Task: estimate the DFT-PBEsol result for tetragonal Lu2MoO6 (I-42m, no. 121).
Answer: ΔE_f -2.91 eV atom⁻¹

Q: What does SevenNet-0 (machine-learned potential) give for rhombohedral Ca4S3 (R-3m, no. 166)?
A: The ΔE_f is -1.77 eV atom⁻¹.

Task: estimate the mBEEF result for phosphorus at the nitrogen position (P(N)) in tetragonal calcium nickel nitride (P42/mmc, no. 131) (substitution level 1/8) (remark: doubtful: it includes the strain energy of another functional's geometry).
Answer: substitutional energy 1.34 eV

Q: What does DFT (r2SCAN) give for a neutral interstitial hydrogen atom (H(i)) in tetragonal KAcCl4 (P4/mmm, no. 123) (24-atom simulation cell)?
A: The maximum atomic displacement in the host lattice is 0.015 Å.

Q: What does hybrid DFT (HSE06) give for a neutral zirconium vacancy defect (Vac(Zr)) in cubic ZrPdNiSn (F-43m, no. 216) (32-atom supercell, referenced to the pure elements) (remark: doubtful: it includes the strain energy of another functional's geometry)?
A: The defect formation enthalpy ΔH_f is 2.84 eV.

Q: What does r2SCAN+SOC give for a neutral tin vacancy defect (Vac(Sn)) (site 3 of 3) in tetragonal La2Pd3InSn4 (P-4m2, no. 115) (30-atom supercell, referenced to the pure elements) (remark: doubtful: it includes the strain energy of another functional's geometry)?
A: The defect formation enthalpy ΔH_f is 1.13 eV.

Task: estimate the vdW-DF3-opt1 result for Ca2TeF2 (I4/mmm).
Answer: theoretical widest DOS gap near the Fermi level E_F 1.692 eV and theoretical gap between the highest occupied and lowest unoccupied levels 1.692 eV

Q: What does PET-MAD-S 1.6 (machine-learned potential) give for monoclinic PdAuSn6Sb2 (C2, no. 5)?
A: The Voigt–Reuss–Hill shear modulus is 10.29 GPa, the E_VRH is 28.95 GPa, the Poisson's ratio (Hill) is 0.407, the polycrystalline longitudinal sound velocity is 2.819 km/s, the aggregate shear-wave velocity V_S is 1.115 km/s and the θ_D from elastic constants is 128.2 K.

Task: estimate the HSE12 result for orthorhombic TiCoAl (110) (Cmcm, no. 63) (10.9 Å thick film).
Answer: vacuum work function 3.46 eV

Q: What does DFT-PBEsol give for silicon at the boron position (Si(B)) in a sheet of uranyl metaborate (substitution level 1/6)?
A: The total spin moment per cell is 1 μB and the maximum local spin moment is 0.247 μB.

Q: What does MACE-MPA-0 (machine-learned potential) give for cubic NiSbTe (P213, no. 198)?
A: The min. optical phonon freq. at Γ (imag. as negative) is 67.43 cm⁻¹.

Q: What does DFT-PBEsol give for orthorhombic Ga5NP4 (100) (Imm2, no. 44) (3.7 Å thick film)?
A: The specific surface energy is 0.65 J m⁻².

Task: estimate the r2SCAN+rVV10 result for a sheet of SrPb2O2Cl2 (C2/m) (2 layers).
Answer: theoretical smallest direct gap 3.097 eV

Task: estimate the PET-OMat-S (machine-learned potential) result for orthorhombic HgAuCu4Sb2S8 (Amm2, no. 38).
Answer: mean atomic volume 21.8 Å3/atom

Q: What does DFT (LDA) give for an atomically thin sheet of trigonal HfSn2S6 (P-31m, no. 162) (N = 3 layers)?
A: The E_vac − E_CBM is 6.15 eV.

Task: estimate the DFT (LDA) result for gold at the platinum position (Au(Pt)) (next to 3 Pt and 9 Rh) in monoclinic Rh7Pt5 (C2/m, no. 12) (x_Au = 10%).
Answer: density of electronic states g(E) within roughly 0.4 eV on either side of the Fermi level 1.588 states/eV per atom

Q: What does BLYP give for tungsten at the rhodium position (W(Rh)) in L12 TaRh3 (substitution level 1/24)?
A: The density of electronic states g(E) within roughly 0.4 eV on either side of the Fermi level is 0.633 states/eV per atom.

Task: estimate the DFT-PBEsol result for trigonal HfZrCTe (11-20) (P-3m1, no. 164) (5.2 Å thick film).
Answer: theoretical band gap 0.00 eV

Q: What does DFT (r2SCAN) give for cubic VRuIrGa (110) (F-43m, no. 216) (4.2 Å thick film)?
A: The vacuum work function is 4.76 eV.

Task: estimate the MACE-MPA-0+D3(BJ) (machine-learned potential) result for monoclinic SnTeS4 (C2/m, no. 12).
Answer: mean atomic volume 23.3 Å3/atom

Q: What does DFT-PBEsol give for PbSn2ZnSe2S2 (P1)?
A: The mean atomic volume is 25.6 Å3/atom.

Q: What does SOGGA give for indium at the thallium position (In(Tl)) in trigonal YPdTl (P31m, no. 157) (substitution level 1/9) (remark: doubtful: it includes the strain energy of another functional's geometry)?
A: The substitutional energy is -0.42 eV.

Q: What does DFT-PBEsol give for monoclinic Al7GeC4O4 (Cm, no. 8) (closely spaced impurity pair) (remark: doubtful)?
A: The E_int of the pair (< 0 for attraction) is -0.649 eV.

Q: What does DFT (r2SCAN) give for a neutral zinc vacancy defect (Vac(Zn)) (site 2 of 2) in tetragonal Mg3Cd3Zn2S8 (P-4, no. 81) (32-atom simulation cell) (remark: doubtful: the cell, or its vacuum, may be too small for this result)?
A: The mean radial displacement of the defect's first coordination shell (positive outward) is 0.475 Å and the maximum atomic displacement in the host lattice is 0.480 Å.

Q: What does rVV10 give for KC2N5H4O6 (P1)?
A: The Voigt–Reuss–Hill shear modulus is 5.94 GPa, the E_VRH is 16.23 GPa and the Poisson's ratio (Hill) is 0.366.

Q: What does vdW-DF-cx give for the (001) surface of ScNi8P2 (C2/m) (13.4 Å film)?
A: The vacuum work function is 4.55 eV.

Task: estimate the DFT-PBEsol result for cubic Zr3Sn (Pm-3m, no. 221).
Answer: density of electronic states g(E) within roughly 0.2 eV on either side of the Fermi level 1.262 states/eV per atom and Fermi-surface average of v_F 3.127 10⁵ m/s

Task: estimate the HISS result for monoclinic BaCuCrTe3 (P21/m, no. 11).
Answer: maximum local spin moment 3.546 μB

Q: What does HISS+SOC give for cubic Ca2PdAu (Fm-3m, no. 225)?
A: The theoretical band gap is 0.00 eV.

Q: What does HISS+SOC give for rhombohedral ordered MgS0.5Te0.5 (11-20) (R3m, no. 160) (8.5 Å thick film)?
A: The theoretical smallest direct gap is 3.454 eV.

Q: What does DFT (LDA) give for trigonal ZrHf2Se6 (P-31m, no. 162)?
A: The theoretical band gap is 0.34 eV.

Task: estimate the DFT-PBEsol result for a neutral antimony antisite on the gallium site (Sb(Ga)) (site 2 of 2) in tetragonal ordered Ga0.5Al0.5Sb (P-4m2, no. 115) (48-atom supercell, referenced to the pure elements).
Answer: defect formation enthalpy ΔH_f 1.78 eV